Calculated properties

Hf2ZrScNb4 (Cmm2), Cmm2 order with 67% unlike pairs; HSE06 (remark: doubtful: it includes the strain energy of another functional's geometry); energy relative to the Cmm2 order with 0% unlike pairs: 2.420 meV/atom